Compound & Space group & Case & measured & Method & Remark & E_form [eV/atom] \\
\hline
Ir2Pt3 & R-3m & - & - & PET-OMat-S (machine-learned potential) & - & 0.01 \\
AgCeCu2 & P63/mmc & - & - & MS1 & doubtful: it includes the strain energy of another functional's geometry & -0.09 \\
Zr2Ge & P4/nmm & - & - & DFT-r2SCAN & - & -0.73 \\
C6HCl2N3O6 & C2 & - & - & rVV10 & - & -0.15 \\
MnIr3Al2 & P-3m1 & - & - & DFT (LDA) & - & -0.60 \\
CuS & F-43m & - & CuS (P63/mmc): formation enthalpy -53.1 kJ/mol (298 K) & RPA@r2SCAN & - & -0.24 \\
Fe6Co2PtNi & P4mm & - & - & MACE-MPA-0 (machine-learned potential) & - & -0.04 \\
Sc5Bi4S & I4/mmm & - & - & DFT-r2SCAN & - & -1.04 \\
Pb4O2TeSe & Amm2 & - & - & DFT-PBEsol & - & -0.64 \\
Ni2AuIn & Pm-3m & - & - & LAK & doubtful: it includes the strain energy of another functional's geometry & 0.06 \\
SiSeS & Pbcm & Pbcm order with 67% unlike pairs & - & rev-vdW-DF2 & - & -0.55 \\
ZnSnS3 & R-3 & - & - & DFT-PBEsol & - & -0.49 \\
AlNbCN & C2/m & - & - & DFT-r2SCAN & - & -0.73 \\
Ni3AgO4 & Fm-3m & - & - & PBE+U & - & -0.59 \\
Ca2CdO3 & C2/c & - & - & DFT-HSE06 & - & -2.39 \\
Bi3SbTe6 & R-3m & R-3m order with 0% unlike pairs & - & DFT (LDA) & doubtful: it includes the strain energy of another functional's geometry & -0.19 \\